First-principles data

compound & case & method & effective coordination number of H & mean bond length of H [Å] \\
\hline
cation-anion co-doped ZrO2 (La on 6.25% of metal sites, H on 3.12% of anion sites) in the antipolar orthorhombic Pbca phase & stress-free, one quasi-random Zr30La2O62H2 cell & r2SCAN+rVV10 & 2.9 & 2.119 \\